Al-Cu compound AlCu (P4/mmm) by DFT-PBE (remark: doubtful: it includes the strain energy of another functional's geometry) → ΔE_mix vs. Fm-3m Cu and Fm-3m Al -154.6 meV per atom